Calculated properties

Compound  Symmetry  Method  Enthalpy of formation [eV/atom]  lab value
NaCu2VS4 (sodium copper vanadium sulfide)  P-42m  DFT (r2SCAN)  -0.88  -
Na2CaGeO4  P2_12_12  DFT (r2SCAN)  -2.20  -
LaRh2Si2N  I4/mmm  DFT (r2SCAN)  -1.26  -
YRh3Si2 (yttrium rhodium silicide)  Cmmm  r2SCAN+rVV10  -1.11  -
LiSbP2Se6  P2_1  DFT (r2SCAN)  -0.36  -
europous chloride  Pnma  r2SCAN+rVV10  -2.84  formation enthalpy -824 kJ/mol (298 K)
RbSbClF5  Cmcm  DFT (r2SCAN)  -2.53  -
RhTaO4  I41md  DFT (r2SCAN)  -2.18  -
K2BiCuCl6 (potassium bismuth copper chloride)  R3  r2SCAN+rVV10  -1.53  -
zirconium oxide sulfide  Pnma  r2SCAN+rVV10  -2.77  -
Cs2Mo3Te3 (cesium molybdenum telluride)  P-6m2  r2SCAN+rVV10  -0.61  -
FeRh3  Cmmm  DFT (r2SCAN)  -0.10  -
GaSbO4  Cmmm  r2SCAN+rVV10  -1.87  -
CuGa2Te3I  Cm  r2SCAN+rVV10  -0.37  -
LuPtSn intermetallic  Pnma  DFT (r2SCAN)  -1.09  -
TlInO2 (thallium indium oxide)  R-3m  DFT (r2SCAN)  -1.34  -
AgCuGa2O4 (silver copper gallium oxide)  R-3m  DFT (r2SCAN)  -1.47  -
Na4MgW3O12 (sodium magnesium tungsten oxide)  Cc  r2SCAN+rVV10  -2.42  -
palladium triphosphide  Im-3  DFT (r2SCAN)  -0.29  -
VCoP (vanadium cobalt phosphide)  Pnma  DFT-PBEsol  -0.95  -
La3SiBr3  Pm-3m  r2SCAN+rVV10  -1.65  -
Ag2PdCl6 (silver palladium chloride)  R-3  DFT (LDA)  -0.61  -
Ti4RhPd intermetallic  Cmmm  DFT (r2SCAN)  -0.55  -
thallium(I) metaphosphate  P-42_1c  r2SCAN+rVV10  -1.99  -